First-principles data

[r²SCAN] TaFe2Rh [P4/mmm]: permittivity at 633 nm (ε1) = 17, permittivity at 633 nm (ε2) = 31
[r²SCAN] HfPdAl [P-62m]: permittivity at 633 nm (ε1) = 6.2, permittivity at 633 nm (ε2) = 27
[r²SCAN] Y2TiPt2In3 [Amm2]: permittivity at 633 nm (ε1) = -4.1, permittivity at 633 nm (ε2) = 28
[r²SCAN] Pd6In2B [Fm-3m]: permittivity at 633 nm (ε1) = -12, permittivity at 633 nm (ε2) = 19
[r²SCAN] Y2Pt4GaGe3 [P-4m2]: permittivity at 633 nm (ε1) = -3.9, permittivity at 633 nm (ε2) = 11
[r²SCAN] LuPtP [P-6m2]: permittivity at 633 nm (ε1) = 3.4, permittivity at 633 nm (ε2) = 15
[r²SCAN] Hf2TaIr [P4/mmm]: permittivity at 633 nm (ε1) = -4.9, permittivity at 633 nm (ε2) = 16
[r²SCAN] Ag3Au4Al2 [C2/m]: permittivity at 633 nm (ε1) = -15, permittivity at 633 nm (ε2) = 15
[r²SCAN] Ti4CN [P21/c]: permittivity at 633 nm (ε1) = 5.0, permittivity at 633 nm (ε2) = 17
[r2SCAN+rVV10] La6Ge2AsSe3 [C2/m]: permittivity at 633 nm (ε1) = 5.6, permittivity at 633 nm (ε2) = 6.5
[r2SCAN+rVV10] BaPtAs [I41md]: permittivity at 633 nm (ε1) = -2.1, permittivity at 633 nm (ε2) = 14
[r²SCAN] HfTiSi4 [Amm2]: permittivity at 633 nm (ε1) = 11, permittivity at 633 nm (ε2) = 24